Calculated properties

Ba3Sc2NbO9 [P-3m1, no. 164] | DFT-r2SCAN | plasma frequency: 1.28 eV | Fermi-surface rms average of vF: 1.76 ×10⁵ m/s | ρ0λ product: 55.8 ×10⁻¹⁶ Ω m² | lowest free-carrier plasma energy: 0.67 eV | ħω_p (max): 1.49 eV | ρλ along the most favorable axis: 41.2 ×10⁻¹⁶ Ω m²
Hf4Zn3Al [Pmm2, no. 25] | DFT-r2SCAN | plasma frequency: 4.32 eV | Fermi-surface rms average of vF: 4.55 ×10⁵ m/s | ρ0λ product: 12.6 ×10⁻¹⁶ Ω m² | lowest free-carrier plasma energy: 2.69 eV | ħω_p (max): 5.80 eV | ρλ along the most favorable axis: 7.28 ×10⁻¹⁶ Ω m²
SrNi4Bi12 [Im-3, no. 204] | r²SCAN+rVV10 | plasma frequency: 3.63 eV | Fermi-surface rms average of vF: 4.86 ×10⁵ m/s | ρ0λ product: 20.0 ×10⁻¹⁶ Ω m²
Ti4SnP2S [P-6m2] | DFT-r2SCAN | plasma frequency: 3.20 eV | Fermi-surface rms average of vF: 3.17 ×10⁵ m/s | ρ0λ product: 16.4 ×10⁻¹⁶ Ω m² | lowest free-carrier plasma energy: 2.23 eV | ħω_p (max): 3.59 eV | ρλ along the most favorable axis: 13.5 ×10⁻¹⁶ Ω m²
Mg4PdGa2 [Cmmm] | DFT-r2SCAN | plasma frequency: 5.84 eV | Fermi-surface rms average of vF: 9.76 ×10⁵ m/s | ρ0λ product: 14.8 ×10⁻¹⁶ Ω m² | lowest free-carrier plasma energy: 4.85 eV | ħω_p (max): 7.14 eV | ρλ along the most favorable axis: 10.7 ×10⁻¹⁶ Ω m²
LaPd4In2Ga [R-3m] | DFT-r2SCAN | plasma frequency: 5.13 eV | Fermi-surface rms average of vF: 6.44 ×10⁵ m/s | ρ0λ product: 12.9 ×10⁻¹⁶ Ω m² | lowest free-carrier plasma energy: 3.58 eV | ħω_p (max): 5.75 eV | ρλ along the most favorable axis: 10.2 ×10⁻¹⁶ Ω m²
CsCd2 [Imma, no. 74] | DFT-r2SCAN | plasma frequency: 2.78 eV | Fermi-surface rms average of vF: 4.10 ×10⁵ m/s | ρ0λ product: 29.4 ×10⁻¹⁶ Ω m² | lowest free-carrier plasma energy: 2.43 eV | ħω_p (max): 3.33 eV | ρλ along the most favorable axis: 22.5 ×10⁻¹⁶ Ω m²
La4IrAsS2 [P2/m, no. 10] | r²SCAN+rVV10 | plasma frequency: 2.36 eV | Fermi-surface rms average of vF: 2.80 ×10⁵ m/s | ρ0λ product: 26.6 ×10⁻¹⁶ Ω m² | lowest free-carrier plasma energy: 1.94 eV | ħω_p (max): 2.77 eV | ρλ along the most favorable axis: 19.8 ×10⁻¹⁶ Ω m²
Zn5Ga7 [C2/m] | DFT-r2SCAN | plasma frequency: 6.94 eV | Fermi-surface rms average of vF: 10.2 ×10⁵ m/s | ρ0λ product: 11.2 ×10⁻¹⁶ Ω m² | lowest free-carrier plasma energy: 5.36 eV | ħω_p (max): 8.28 eV | ρλ along the most favorable axis: 7.89 ×10⁻¹⁶ Ω m²
CaPtZn [Pnma, no. 62] | DFT-r2SCAN | plasma frequency: 4.72 eV | Fermi-surface rms average of vF: 7.27 ×10⁵ m/s | ρ0λ product: 16.6 ×10⁻¹⁶ Ω m² | lowest free-carrier plasma energy: 4.29 eV | ħω_p (max): 5.28 eV | ρλ along the most favorable axis: 13.2 ×10⁻¹⁶ Ω m²
Zr4O [Pm-3m, no. 221] | DFT-r2SCAN | plasma frequency: 4.77 eV | Fermi-surface rms average of vF: 5.01 ×10⁵ m/s | ρ0λ product: 11.1 ×10⁻¹⁶ Ω m²
Hf2Zr3P2Te4 [R-3m] | r²SCAN+rVV10 | plasma frequency: 2.05 eV | Fermi-surface rms average of vF: 3.69 ×10⁵ m/s | ρ0λ product: 51.8 ×10⁻¹⁶ Ω m² | lowest free-carrier plasma energy: 0.87 eV | ħω_p (max): 2.43 eV | ρλ along the most favorable axis: 37.5 ×10⁻¹⁶ Ω m²
Hf6RuSn2 [P-62m, no. 189] | DFT-r2SCAN | plasma frequency: 3.73 eV | Fermi-surface rms average of vF: 3.71 ×10⁵ m/s | ρ0λ product: 14.9 ×10⁻¹⁶ Ω m² | lowest free-carrier plasma energy: 1.87 eV | ħω_p (max): 5.89 eV | ρλ along the most favorable axis: 6.64 ×10⁻¹⁶ Ω m²
Ba3YZr2O9 [P-3m1] | DFT-r2SCAN | plasma frequency: 1.40 eV | Fermi-surface rms average of vF: 1.80 ×10⁵ m/s | ρ0λ product: 47.5 ×10⁻¹⁶ Ω m² | lowest free-carrier plasma energy: 1.30 eV | ħω_p (max): 1.45 eV | ρλ along the most favorable axis: 44.9 ×10⁻¹⁶ Ω m²
Co5Pt2 [C2/m, no. 12] | DFT-r2SCAN | plasma frequency: 5.55 eV | Fermi-surface rms average of vF: 4.30 ×10⁵ m/s | ρ0λ product: 8.94 ×10⁻¹⁶ Ω m² | lowest free-carrier plasma energy: 5.29 eV | ħω_p (max): 5.80 eV | ρλ along the most favorable axis: 8.25 ×10⁻¹⁶ Ω m²
Nb2Cr3Mn [R-3m, no. 166] | DFT-r2SCAN | plasma frequency: 3.54 eV | Fermi-surface rms average of vF: 3.16 ×10⁵ m/s | ρ0λ product: 13.5 ×10⁻¹⁶ Ω m² | lowest free-carrier plasma energy: 3.31 eV | ħω_p (max): 3.65 eV | ρλ along the most favorable axis: 13.2 ×10⁻¹⁶ Ω m²